Calculated properties

clean monoclinic ZrO2(-111) slab, surface Zr atom (bonded to 6 O, and to N of the adsorbate; 0.8 Å below the adsorbate-free surface's top heavy atom) beside the adsorbed product of the step SiMe3(NMe2) → SiMe3* + NMe2*, coverage 0.75 per nm² by r2SCAN ΔSCF on r2SCAN+rVV10 geometries (remark: its lab check passed, but had no case like this; its calibration, in a metal, may not carry over; the product may have lower forms; less sure for a transition metal in a compound) -> Zr 3d5/2 core-level binding energy (CLBE, from the surface's pre-adsorption vacuum level, aligned to one measured peak) 186.90 eV